r2SCAN on HSE06 geometries run on diamond cubic Si [Fd-3m], complex of a substitutional aluminum atom and a substitutional sulfur atom, charge 0, spin 1/2, about Cs symmetry, nucleus: Al with 3 Si at 2.41 to 2.42 Å and 1 S at 2.43 Å, part of the defect, 4.07 Å from the atom with the most spin finished: e²qQ/h of ²⁷Al = 17.8 MHz, Voronoi spin population of the atom = 0.014 electrons
r2SCAN on HSE06 geometries run on w-AlN, oxygen in an interstitial position, charge -1, spin 1/2, about Cs symmetry, nucleus: Al with 1 O at 1.73 Å and 3 N at 1.88 Å, 3.14 Å from the atom with the most spin (remark: this charge is never the stable one) finished: e²qQ/h of ²⁷Al = 10.5 MHz, Voronoi spin population of the atom = 0.000 electrons
PBEsol on HSE06 geometries run on α-Al2O3, complex of a substitutional chlorine impurity at the oxygen site and an aluminum vacancy, charge -1, spin 1/2, about C1 symmetry, nucleus: Al with 6 O at 1.76 to 2.08 Å, 1.95 Å from the atom with the most spin finished: e²qQ/h of ²⁷Al = -4.63 MHz, Voronoi spin population of the atom = -0.003 electrons
DD-PBE0 on HSE06 geometries run on HfO2 [Pca21], substitutional aluminum impurity at the hafnium site, charge +1, spin 1, about C1 symmetry, nucleus: Al with 6 O at 1.92 to 2.02 Å, part of the defect, 1.96 Å from the atom with the most spin (remark: a lower, rearranged state exists; the electron may be partly the host's own) finished: e²qQ/h of ²⁷Al = 6.29 MHz, Voronoi spin population of the atom = -0.015 electrons
r2SCAN on HSE06 geometries run on alpha-quartz O2Si [P3221], substitutional aluminum impurity at the silicon site, charge +1, spin 1, about C2 symmetry, nucleus: Al with 4 O at 1.67 to 1.80 Å, part of the defect, 1.8 Å from the atom with the most spin (remark: HSE06, which gave the structure, may spread the hole too far) finished: e²qQ/h of ²⁷Al = -13.5 MHz, Voronoi spin population of the atom = -0.021 electrons
PBEsol on HSE06 geometries run on Si2N2O [Cmc21], Al on Si's site next to interstitial H, charge +1, spin 1/2, about C1 symmetry, nucleus: Al with 1 O at 1.68 Å and 3 N at 1.78 to 1.93 Å, part of the defect, 1.88 Å from the atom with the most spin (remark: the sign means little, as η is near 1) finished: e²qQ/h of ²⁷Al = -11.1 MHz